Within r²SCAN, Ba2Ti6O11N2 in #8 is found to have an average volume per atom of 12.8 Å3/atom.